Calculated properties

Formula; System; Method; Remark; Log10 of the uptake rate on TiN(100) over that on SiO2 (250 °C)
clean TiN(100) versus amorphous SiO₂ with a surface OH density of 4.1 per nm²; "initial uptake of RuO4 after the inhibitor pivalic acid (100 Pa; a layer with a one-molecule gap in each cell wherever it stays), at 10 Pa precursor"; transition-state theory on optB88-vdW//r²SCAN+rVV10 (no better than guessing on published processes); "r2SCAN+rVV10 missed its lab check on sticking probabilities; first steps on ideal surfaces, not a film's selectivity; one patch of a glass that a learned potential made; the slab has a lower form; this approach missed its lab check on selectivity; uptake on TiN(100) is rough"; 10.5